DFT results

Crystal & Case & Functional & Remark & Result \\
\hline
reaction Ti(N(CH3)2)2Cl2* → Ti(N(CH3)2)2Cl* + Cl* on Al-terminated γ-TiAl(110) precovered with 3.7 CH3CH(CH2)CH3 per nm² & in-plane cell area 1.37 nm² & rev-vdW-DF2 & the surface itself rearranges; the layer rearranges into a higher form than its reference, and a lower one may exist; may include a further rebuilding of the surface; getting through the layer probably has a higher barrier & breaking Ti-Cl bond distance at the TS 3.12 Å; magnitude of the imaginary frequency at the transition state in the rigid-slab approximation 40 1/cm; Bader charge on the adsorbate in the transition state (net) -1.29 e; zero-point energy contribution to the forward activation barrier 0.06 eV \\
Ti(CH3)Cl3* + H* → Ti(CH3)Cl2* + HCl* on Al-terminated Al3Ti(110) & - & rev-vdW-DF2 & DFT didn't follow the whole path & breaking Ti-Cl bond distance at the TS 3.13 Å; chlorine-hydrogen distance in the activated complex (bond being formed) 1.35 Å; magnitude of the imaginary frequency at the transition state in the rigid-slab approximation 40 1/cm; Bader charge on the adsorbate in the transition state (net) -1.16 e; zero-point energy contribution to the forward activation barrier -0.03 eV \\